Simulation summary

InSc3O6 (space group Pm, monoclinic), at 4 GPa / DFT-r2SCAN / unit-cell edge length a: 5.928 Å / lattice parameter b: 3.428 Å / cell length c: 6.384 Å / crystal density: 4.654 g/cm^3 / mean nearest-neighbour distance: 2.048 Å / minimum first-shell distance around O: 1.967 Å